Calculations on ordered ZnS0.5Se0.5 (Cm) (Cm site ordering, fraction of unlike pairs = 61%) with r²SCAN yield an energy relative to the Cm order with 44% unlike pairs of -3.145 meV/atom.
Calculations on In4Se5S3 (Cm) (Cm order with 40% unlike pairs) with r²SCAN+D3(BJ) yield an energy relative to the Cm order with 44% unlike pairs of -3.270 meV/atom.
With PET-MAD-S 1.6 (machine-learned potential), we obtain for Zr2HfS2Te3Se (P1) (remark: doubtful: it includes the strain energy of another functional's geometry) an energy relative to the Cm order with 44% unlike pairs of -2.717 meV/atom.
With r²SCAN, we obtain for B2SbAs (P3m1) an energy relative to the Cm order with 44% unlike pairs of 10.57 meV/atom.
With HSE06, we obtain for ordered Ba2HgAs0.5P1.5 (P1) (Cm site ordering, fraction of unlike pairs = 31%) an energy relative to the Cm order with 44% unlike pairs of 6.805 meV/atom.
Calculations on AlGa2N3 (Cm) (Cm site ordering, fraction of unlike pairs = 50%) with LDA yield an energy relative to the Cm order with 44% unlike pairs of -2.579 meV/atom.
With PBEsol+D3(BJ), we obtain for AlGa2P3 (Cm) (Cm site ordering, fraction of unlike pairs = 39%) an energy relative to the Cm order with 44% unlike pairs of -0.317 meV/atom.